Simulation summary

According to r²SCAN, Sr2GeO4 (P21/m) has a 4s orbital population per Ge atom (occupied states) of 0.5, a mean energy of the filled germanium 4s states measured from the valence band edge of -5.97 eV, a 4p orbital population per Ge atom (occupied states) of 1.0, a mean energy of the filled germanium 4p states measured from the valence band edge of -3.18 eV, a 2p orbital population per O atom (occupied states) of 5.2 and a mean energy of the filled oxygen 2p states measured from the valence band edge of -1.53 eV. At the r²SCAN level, Nb2S4Ti (C2/m) shows a 3d orbital population per Ti atom (occupied states) of 2.7, a centroid of the occupied Ti 3d PDOS (EF = 0) of -2.61 eV, a 4d orbital population per Nb atom (occupied states) of 4.2, a centroid of the occupied Nb 4d PDOS (EF = 0) of -3.06 eV, a 3p orbital population per S atom (occupied states) of 4.5 and a centroid of the occupied S 3p PDOS (EF = 0) of -4.38 eV. According to r²SCAN, C2Fr2KO6 (C2/m) has an average partial charge on francium by Bader partitioning of 0.91 e, an average partial charge on potassium by Bader partitioning of 0.89 e, an average partial charge on carbon by Bader partitioning of 2.37 e and an average partial charge on oxygen by Bader partitioning of -1.24 e. According to r²SCAN, Y2FeSi4 (Amm2) has an Y 4d contribution to N(EF) in states per eV per Y atom of 0.47, a Fe 3d contribution to N(EF) in states per eV per Fe atom of 0.91 and a Si 3p contribution to N(EF) in states per eV per Si atom of 0.21.